Calculated properties

A15 Ti3Ir in Pm-3n, +2% uniaxial strain along [001], other dimensions held by MACE-MPA-0 (machine-learned potential) => energy relative to the unstrained cell 3.871 meV/atom, uniaxial stress, positive in tension 3.849 GPa
Fe2Si in P-3m1, ε_[0001] = +0.8%, uniaxial by DFT-PBEsol => energy relative to the unstrained cell 0.821 meV/atom, uniaxial stress, positive in tension 3.105 GPa
AlCuTi2 in Pmmm, biaxial ε∥ = +1.5%, (001) plane by EAM (force field) (remark: doubtful: it relaxed to a cell whose proportions differ from the given one's by over 8%) => energy relative to the unstrained cell 2.874 meV/atom, mean in-plane stress, positive in tension 1.929 GPa
Ni3CoSi8 in Cmmm, biaxial ε∥ = +0.75%, (010) plane by GFN1-xTB (tight binding) => energy relative to the unstrained cell 0.422 meV/atom, mean in-plane stress, positive in tension 0.436 GPa
In3AsS3 in Cm, biaxial ε∥ = -0.75%, (010) plane by MACE-MPA-0 (machine-learned potential) => energy relative to the unstrained cell 0.598 meV/atom, mean in-plane stress, positive in tension -0.444 GPa
CuC2N3 in Cmcm, +2% axial strain along [001] at fixed cross-section by rev-vdW-DF2 => energy relative to the unstrained cell 1.253 meV/atom, uniaxial stress, positive in tension 2.066 GPa
NaCl-type NpS, biaxial ε∥ = +2.4%, (001) plane by DFT-PBEsol (remark: doubtful) => energy relative to the unstrained cell 19.74 meV/atom
HgCd5S3TeSe2 in Cm, -2.4% (001) biaxial strain, out-of-plane dimension fixed by DFT-HSE06 (remark: doubtful: two programs disagree under PBEsol) => energy relative to the unstrained cell 13.36 meV/atom
TiW2S5Te in Cm, biaxial ε∥ = +1%, (001) plane by r²SCAN+D3(BJ) => energy relative to the unstrained cell 1.254 meV/atom, mean in-plane stress, positive in tension 1.083 GPa
Cu2ZnSiS4 in Pc, -1.5% biaxial strain in the (001) plane by MACE-MPA-0 (machine-learned potential) => energy relative to the unstrained cell 3.472 meV/atom, mean in-plane stress, positive in tension -2.006 GPa
InGaPSb in R3m, +3% uniaxial strain along [11-20] by DFT-PBEsol => energy relative to the unstrained cell 5.032 meV/atom, uniaxial stress, positive in tension 1.931 GPa
ordered Ge0.5Si0.5O2 in I41md, biaxial ε∥ = -3%, (001) plane by PET-OMAD-S (machine-learned potential) => energy relative to the unstrained cell 22.59 meV/atom, mean in-plane stress, positive in tension -14.80 GPa